First-principles data

At the ωB97X-D3(BJ) level, gaseous AlH2Et⁺ (doublet, cation of: ethyldihydridoaluminium) shows a Hirshfeld charge on the Al atom of 0.74 e, a Hirshfeld charge on each lone H on the central Al of -0.08 e, a Hirshfeld charge on the ethyl ligand of 0.43 e, a Hirshfeld spin population on the Al atom of 0.17, a Hirshfeld spin population on each lone H on the central Al of 0.03 and a Hirshfeld spin population on the ethyl ligand of 0.77.

At the ωB97X-D3(BJ) level, gaseous Al(OMe)2⁻ (singlet, anion of: dimethoxoaluminium) shows a Hirshfeld charge on the Al atom of -0.11 e, a least positive Hirshfeld charge on one methoxo ligand of -0.45 e and a most positive Hirshfeld charge on one methoxo ligand of -0.44 e.

At the ωB97X-D3(BJ) level, gaseous AlH2(SiH3)⁺ (doublet, cation of: dihydrido(silyl)aluminium) shows a Hirshfeld charge on the Al atom of 0.73 e, a Hirshfeld charge on each lone H on the central Al of -0.07 e, a Hirshfeld charge on the silyl ligand of 0.42 e, a Hirshfeld spin population on the Al atom of 0.30, a Hirshfeld spin population on each lone H on the central Al of 0.05 and a Hirshfeld spin population on the silyl ligand of 0.60.

At the ωB97X-D3(BJ) level, gaseous AlH2(NMe3)⁺ (singlet, cation of: dihydrido(trimethylamine)aluminium) shows a Hirshfeld charge on the Al atom of 0.66 e, a Hirshfeld charge on each lone H on the central Al of -0.12 e and a Hirshfeld charge on the trimethylamine ligand of 0.57 e.

According to ωB97X-D3(BJ), gaseous AlMe⁺ (doublet, cation of: methylaluminium) has a Hirshfeld charge on the Al atom of 0.90 e, a Hirshfeld charge on the methyl ligand of 0.10 e, a Hirshfeld spin population on the Al atom of 0.68 and a Hirshfeld spin population on the methyl ligand of 0.32.

According to ωB97X-D3(BJ), gaseous AlMe2(OtBu)⁻ (doublet, anion of: (tert-butoxo)dimethylaluminium) (remark: the ion is at best metastable) has a Hirshfeld charge on the Al atom of 0.14 e, a least positive Hirshfeld charge on one methyl ligand of -0.35 e, a most positive Hirshfeld charge on one methyl ligand of -0.34 e, a Hirshfeld charge on the tert-butoxo ligand of -0.44 e, a Hirshfeld spin population on the Al atom of 0.70 and a lowest Hirshfeld spin population on one methyl ligand of 0.08.

At the ωB97X-D3(BJ) level, gaseous AlH(tBu)⁺ (singlet, cation of: (tert-butyl)hydridoaluminium) shows a Hirshfeld charge on the Al atom of 0.92 e, a Hirshfeld charge on the lone H on the central Al of -0.07 e and a Hirshfeld charge on the tert-butyl ligand of 0.15 e.

According to ωB97X-D3(BJ), gaseous AlH2(OSiH3)⁻ (doublet, anion of: dihydrido(siloxo)aluminium) has a Hirshfeld charge on the Al atom of -0.03 e, a Hirshfeld charge on each lone H on the central Al of -0.24 e, a Hirshfeld charge on the siloxo ligand of -0.49 e, a Hirshfeld spin population on the Al atom of 0.80, a Hirshfeld spin population on each lone H on the central Al of 0.05 and a Hirshfeld spin population on the siloxo ligand of 0.09.